1. a-InZnO (In:Zn = 1:3), O vacancy holding one H (charge +1): DFT (r2SCAN) (remark: not checked against measurements; a learned potential made the glass; without the cell's charged background, about 0.2 eV higher per unit of positive charge; with the core hole its sign may differ; some sites aren't minima in HSE06; some sites include a lasting rearrangement of the glass) initial-state O 1s binding-energy shift (averaged over the O within 4 Å of the defect, relative to the same atoms without it, mean over 21 sites) 0.11 eV, initial-state O 1s binding-energy shift (averaged over the O within 4 Å of the defect, relative to the same atoms without it, lowest of 21 sites) 0.03 eV, initial-state O 1s binding-energy shift (averaged over the O within 4 Å of the defect, relative to the same atoms without it, highest of 21 sites) 0.21 eV
2. hexagonal germania, yttrium incorporated on the germanium sublattice (Y_{Ge}), charge +1, spin 1, about C1 symmetry, nucleus: O with 2 Ge at 1.75 to 1.76 Å, 5.36 Å from the atom with the most spin: hybrid DFT (HSE06) (remark: a lower, rearranged state exists; the ground state is unsure) isotropic ¹⁷O hyperfine coupling a -7.77 MHz, axial ¹⁷O hyperfine coupling b (A∥ = a + 2b) -2.32 MHz, quadrupole coupling eQVzz/h of ¹⁷O -7.31 MHz, field-gradient asymmetry η 0.70, net spin on the atom (in its Voronoi cell) 0.025 electrons, net s spin on the atom (in its PAW sphere) 0.002 electrons
3. gaseous Ni(EtCp)2, name: bis(ethylcyclopentadienyl)nickel: G0W0@ωB97X-D3(BJ)//ωB97X-D3(BJ) (remark: not checked against measurements) binding energy of occupied level 19 (counted from the highest, with levels of like energy grouped) 13.5 eV, binding energy of occupied level 20 (counted from the highest, with levels of like energy grouped) 13.5 eV, binding energy of occupied level 21 (counted from the highest, with levels of like energy grouped) 13.7 eV, binding energy of occupied level 22 (counted from the highest, with levels of like energy grouped) 13.8 eV, binding energy of occupied level 23 (counted from the highest, with levels of like energy grouped) 14.3 eV, binding energy of occupied level 24 (counted from the highest, with levels of like energy grouped) 14.3 eV
4. distorted cubic TaN(100) without adsorbates, surface Ta atom (bonded to 5 N, and to N of the adsorbate; 0.5 Å below the adsorbate-free surface's top heavy atom; one of 2 alike) beside intact adsorbed Ta(NMe2)5, 0.65 nm⁻² coverage: PBEsol ΔSCF on r2SCAN+rVV10 geometries (remark: its lab check passed, but had no case like this; the thin slab distorts; the surface is metastable, as it has a lower form; partly dissociated, with a bond stretched by over 18%; the slab is probably too thin, so it may be 0.4 eV off; its calibration, in a metal, may not carry over) core-level Ta 4f7/2 binding energy (from the Fermi level, calibrated to one measured line) 23.69 eV
5. cubic yttria [Ia-3, no. 206], germanium incorporated on the yttrium sublattice (Ge_{Y}), yttrium site having 6 oxygen neighbours, mean distance 2.28 Å, excess of spin-up over spin-down worth 1 μB at charge -2 and 0 μB at charge -3: DD-r2SCAN (remark: such values missed their lab check) vertical photoionization energy (electron release from charge -3) 1.65 eV
6. reaction in which H2O2 oxidizes the Si-Si bond of the silicon model cluster SiH2(SiH3)-SiH3 in water, 2 additional explicit water molecules, 1 M etchant, stepwise oxidation: r2SCAN-D4/SMD//B3LYP-D4 (remark: this method missed its lab check) Gibbs energy of the reactant complex relative to the separated reactants (25 °C) 24.5 kJ/mol, Gibbs energy of the first transition state relative to the separated reactants (Si-O forms, 25 °C) 117.3 kJ/mol, Gibbs energy of the intermediate relative to the separated reactants (with the bond whole, 25 °C) 104.0 kJ/mol, Gibbs energy of the second transition state relative to the separated reactants (Si-O forms, Si-Si breaks and O-O breaks, 25 °C) 96.6 kJ/mol, Gibbs energy of the product complex relative to the separated reactants (25 °C) -452.4 kJ/mol
7. bare a-Al2O3 surface, surface Al atom (bonded to 4 O; 2.4 Å below the adsorbate-free surface's top heavy atom) beside intact adsorbed BCl3, 0.90 nm⁻² coverage: r2SCAN+rVV10 (remark: one small patch, and a learned potential made the glass; at best metastable, as a reacted form is lower; a bond of the surface opens) shortest bond length Al-O 1.74 Å, longest bond length Al-O 1.79 Å
8. a-In–Ga–Zn–O with cation ratio In:Ga:Zn = 1:4:1, O atom (bonded to 3 Ga; 2.89 Å from the defect) at an O vacancy holding one H (charge +1; as H on metal; the missing O was bonded to 1 In and 2 Ga; nearest metals Ga at 2.1 Å, In at 2.5 Å, Ga at 2.6 Å, Ga at 3.2 Å and Ga at 3.4 Å): DFT (r2SCAN) (remark: not checked against measurements; a learned potential made the glass; without the cell's charged background, about 0.2 eV higher per unit of positive charge; with the core hole its sign may differ) initial-state O 1s binding-energy shift (relative to its element's mean in the defect-free film) -0.49 eV, initial-state O 1s binding-energy shift (relative to the same atom without the defect) 0.15 eV